RbNaMgBr3Cl (Pmc21), temperature: 300 by Boltzmann equation in PET-MAD, on a structure that the potential relaxed and DFT didn't -> mean lattice thermal conductivity at 300 K by the Boltzmann equation in a learned potential 0.67 W/(m K), lattice thermal conductivity in its best direction at 300 K by the Boltzmann equation in a learned potential 1.08 W/(m K), lattice thermal conductivity in its worst direction at 300 K by the Boltzmann equation in a learned potential 0.46 W/(m K), ratio of the best direction's lattice thermal conductivity to the worst's at 300 K by the Boltzmann equation in a learned potential 2.38, mean lattice thermal conductivity with one isotope of each element at 300 K by the Boltzmann equation in a learned potential 0.67 W/(m K), mean width of the phonons, as a share of their frequency, at 300 K by the Boltzmann equation in a learned potential 6.60 %
copper gold tantalum telluride Cu3Au3Ta2Te8 (R3m), temperature: 300 by Boltzmann equation in PET-MAD, on a structure that the potential relaxed and DFT didn't -> mean lattice thermal conductivity at 300 K by the Boltzmann equation in a learned potential 1.88 W/(m K), mean lattice thermal conductivity with one isotope of each element at 300 K by the Boltzmann equation in a learned potential 1.88 W/(m K), mean width of the phonons, as a share of their frequency, at 300 K by the Boltzmann equation in a learned potential 2.68 %, share of the lattice thermal conductivity that is tunnelling between modes at 300 K by the Boltzmann equation in a learned potential 3.41 %, share of the heat-carrying phonons' scattering that is by four-phonon collisions at 300 K by the Boltzmann equation in a learned potential 19.1 %, free path beyond which half of the heat is carried at 300 K by the Boltzmann equation in a learned potential 141.7 nm